Calculated properties

1. Ga2Ag2Sr in I4/mmm: GGA-PBEsol elastic modulus C33 80.61 GPa, elastic modulus C44 25.32 GPa, VRH Poisson's ratio 0.367, polycrystalline longitudinal sound velocity 3.587 km s⁻¹, shear sound speed (polycrystalline) 1.645 km s⁻¹, Debye characteristic temperature from elastic data 199.3 K
2. LuScSe2BrCl in Pmm2: rVV10 formation energy per atom -1.93 eV/atom
3. SnAlNaS4 in I-4: GGA-PBEsol (remark: without LO-TO splitting) highest optical phonon frequency at Γ 455 cm-1
4. AlBN2 in Pmc21, at 6 gigapascals: DFT-LDA volume per atom 7.7 A^3/atom
5. NiLaSiN in P4/nmm: HSE (remark: doubtful: it includes the strain energy of another functional's geometry) formation energy per atom -1.12 eV/atom
6. V2ZnTe4 in C2/m: MACE-MPA-0 (machine-learned potential) incompressibility 42 GPa
7. BaCdO2 in P3121: HSE computed minimum direct band gap 3.018 eV
8. KNbO3 in P4mm: r²SCAN lowest optical phonon frequency at Γ (imaginary shown as negative) -121.3 cm-1, mean clamped-ion dielectric constant 5.074, polarization-averaged long-wavelength refractive index 2.252, birefringence n_∥ − n_⊥ relative to the optic axis -0.219; vs experiment: KNbO3 (Amm2): electronic permittivity 4.69, refractive index 2.33 (at 633 nm), size of the birefringence 0.1478 (single crystal)
9. Al4Ir6VTa in I4/mmm, +2.4% axial strain in the [001] direction: GGA-PBEsol (remark: without LO-TO splitting) highest optical phonon frequency at Γ 389 cm-1
10. Pb2TlKCl6 in R3, +2% biaxial strain parallel to (10-10): DD-RSH-CAM computed energy band gap 4.90 eV
11. GaO in Immm, +4.5% biaxial strain parallel to (001): GGA-PBEsol largest O–ligand distance in the first coordination shell 2.170 Å, out-of-plane strain normal to (001) -2.507 %
12. Tl2SBr3Cl3 in Fmm2: PET-OMAD-S (machine-learned potential) volume per atom 26.5 A^3/atom
13. In2LiAgSe4 in I-4: HLE16 direction-averaged hole mass m_h (harmonic mean) 0.730 mₑ
14. GaAlB2N4 in R3m, at 9 GPa: PET-OMAD-S (machine-learned potential) volume per atom 8.1 A^3/atom
15. InBN2 in P-4m2, -1.5% biaxial strain parallel to (110): r²SCAN (remark: without LO-TO splitting) highest optical phonon frequency at Γ 903 cm-1
16. TiRuC in Pmn21: HSE12+SOC computed energy band gap 0.00 eV